{"compound": "thermal ALD of Ni on Ni(111) from Ni(iPr-dad)2, then (CH3)3CNH2", "system": "doses: 10 Pa for 2 s then 100 Pa for 10 s, with 5 s purges, iPr-dad: 1,4-diisopropyl-1,4-diazabutadiene", "method": "a mean-field microkinetic model on rev-vdW-DF2 (worse than guessing on published processes)", "remark": "this model missed its lab check; the model has no sink for the precursor's carbon, so any that stays limits growth; no growth of Ni, with solid C favoured; that may be false, as this functional puts deposition too far uphill", "net areal density of Ni atoms added per cycle at 100 °C [atoms/nm²]": 0.00, "net areal density of Ni atoms added per cycle at 200 °C [atoms/nm²]": 0.00, "net areal density of Ni atoms added per cycle at 400 °C [atoms/nm²]": 0.00}
{"compound": "NiSi grown by thermal ALD on Ni/Si-terminated NiSi(111) with sequential pulses of Ni(Me-AMD)2 and then SiH₃CH₃", "system": "doses: 10 Pa for 2 s then 100 Pa for 10 s, with 5 s purges, Me-amd: N,N'-dimethylacetamidinate", "method": "a mean-field microkinetic model on RPBE//rev-vdW-DF2 (worse than guessing on published processes)", "remark": "this model missed its lab check; growth from the precursor alone may be false; the precursor already loosens a ligand as it lands; the model has no sink for the precursor's carbon, so any that stays limits growth; no growth of NiSi, with solid C favoured; that may be false, as this functional puts deposition too far uphill", "net areal density of Ni atoms added per cycle at 200 °C [atoms/nm²]": 0.035, "net areal density of Si atoms added per cycle at 200 °C [atoms/nm²]": 0.00}